DFT results

Task: estimate the rev-vdW-DF2 result for P on S's site in free-standing monolayer WS2 (2H) under 2% biaxial compression (remark: depends on the cell's size; a carrier spreads over the cell; not checked against measurements).
Answer: formation energy when neutral (from black P and α-S) 2.06 eV

Task: estimate the HSE result for a neighbouring pair of Cl_S substitutions in the same S sublayer of a free-standing 2H-MoS$_2$ monolayer (remark: a lower bound, as the guest's own compounds aren't counted; not checked against measurements).
Answer: neutral dopant formation energy in Mo-rich conditions with Cl$_2$(g) as the Cl reference -0.65 eV and neutral dopant formation energy in S-rich conditions with Cl$_2$(g) as the Cl reference 2.27 eV

Task: estimate the rev-vdW-DF2 result for the Ta-on-W substitutional defect in suspended monolayer 2H-WSe$_2$ subjected to 4% equibiaxial tension (remark: a lower bound, as the guest's own compounds aren't counted; not checked against measurements).
Answer: formation energy of the neutral defect, W-rich, relative to body-centred cubic Ta -0.90 eV and formation energy of the neutral defect, Se-rich, relative to body-centred cubic Ta -2.25 eV